First-principles data

Q: What does r2SCAN give for a neutral vacant mercury site (next to 1 S and 3 Se) in Hg2S4Se3Zn5 (Cm) (42-atom cell, chemical potentials of the pure elements)?
A: The defect formation enthalpy ΔH_f is 1.3 eV.

Q: What does HSE06 give for a (010)-oriented surface of BaCrCuTe3 (P21/m) (d_slab = 8.4 Å)?
A: The net magnetic moment μ is 0.5 μB/atom.

Q: What does LDA give for an atomically thin sheet of Ag2Cl6Hf (P-31m) (1-layer slab)?
A: The calculated band-gap energy is 2.4 eV.

Q: What does PBEsol+DMFT give for substitutional silver on the iron site (next to 4 Fe and 4 Ge) in D03 Fe3Ge (Ag doping level: 16.7%)?
A: The largest long-lived d-shell local moment in the paramagnetic state is 2.302 μB and the largest unscreened (instantaneous) d-shell local moment is 2.576 μB.